Calculated properties

At the PBEsol level, the (100) surface of LiGaS2 (Pmn21) (17.1 Å film) shows a ⟨d$_{NN}$⟩ of 2.259 Å, a separation of the film's two opposite outermost atomic planes of 16.03 Å and a shortest interatomic distance d$_{min}$ of 2.143 Å.